Computed values

According to hybrid DFT (HSE06), the point defect W_{Ga} in monoclinic gallium(III) oxide (charge state +1, S = 1, Ga site with 6 O neighbors at 2.00 Å on average, approximate C1 symmetry) has a combined contribution of all gallium atoms to the net spin magnetisation of 0.07 electrons, a combined contribution of all oxygen atoms to the net spin magnetisation of 0.41 electrons and a combined contribution of all tungsten atoms to the net spin magnetisation of 1.52 electrons.
According to r2SCAN ΔSCF on r2SCAN+rVV10 geometries, an O atom (in C10H9Co2O4; bonded to C; O-C 1.14 Å; one of 2 alike) of reacted dicobalt hexacarbonyl tert-butylacetylene (split into C10H9Co2O4 (on Ir), 2 × CO (on Ir) and H (on Ir)) on bare Ir(111) (coverage 0.63 per nm²) (remark: its lab check passed, but had no case like this; other products may be lower; a charge-transfer final state, so the main line may lie higher) has an O 1s core-level binding energy relative to EF (calibrated against one experimental peak) of 532.32 eV.
At the r2SCAN+rVV10 level, a free-standing (100) film of 6 cation layers cut from antipolar orthorhombic (Pbca) Hf0.5Zr0.5O2 (indexed on a 10.0 × 5.2 × 5.1 Å cell, Hf and Zr in alternate planes, with 1 × (3 O replaced by 2 N) on each face per 27 Å² cell) (remark: not checked against measurements; the k-mesh can miss a band edge) shows an electron affinity Eea of the termination with the higher vacuum energy, using the bulk conduction band edge of 3.02 eV and an electron affinity from the bulk CBM at the surface with the lower vacuum level of 1.68 eV.
At the r2SCAN with a full core hole level, an O atom (neighbours Zn at 1.92 Å (which has 4 O), In at 2.12 Å (5 O), In at 2.20 Å (6 O)) in amorphous In-Zn oxide (In:Zn = 5:1) (defect-free, quenched sample 3, 1 eV broadening, energy scale calibrated to ZnO's measured peak) (remark: such values missed their lab check; a learned potential made the glass) shows an oxygen K-edge photoabsorption onset (defined by σ reaching 0.25 Mb) of 530.93 eV, a centroid energy of the O K-edge absorption spectrum between 528 and 548 eV of 538.53 eV, an energy of the 1st of 2 peaks in the oxygen K-edge X-ray absorption spectrum of 532.7 eV and an absorption peak position E_peak at the O K edge (peak 2 of 2) of 536.0 eV.